DFT results

substitutional zinc (Zn_Al) near the interface in an amorphous Al2O3-on-In3GaZn2O8 stack, both layers amorphous, 0.3 Å from interface 1 in a-Al2O3, coordinated by 4 O
functional: HSE06
remark: one site in one model; this method missed its lab check; includes rebonding
vertical charge transition level above the VBM of amorphous In3GaZn2O8 (charge 0 → -1): 2.67 eV
relaxation energy after the vertical transition from charge 0 to -1: 1.67 eV
mass-weighted structural difference between the equilibrium geometries in charge states 0 and -1: 6.8 amu^½ Å